DFT results

Within r2SCAN, the (H_i + Cl_O) complex in monoclinic zirconium oxide (space group P2_1/c) (charge 0, on the O site with 3 Zr at 2.05 to 2.16 Å) is found to have a Bader charge of Zr (one atom 2.0 Å from the defect's centre) of 2.52 e, a Bader charge of Zr (one atom 2.1 Å from the defect's centre) of 2.61 e, a Bader charge of O (one atom 2.4 Å from the defect's centre) of -1.35 e, a Bader charge of Zr (one atom 2.6 Å from the defect's centre) of 2.59 e, a Bader charge of O (mean over 2 atoms 2.7 Å from the defect's centre) of -1.30 e and a Bader charge of O (mean over 2 atoms 3.0 Å from the defect's centre) of -1.29 e.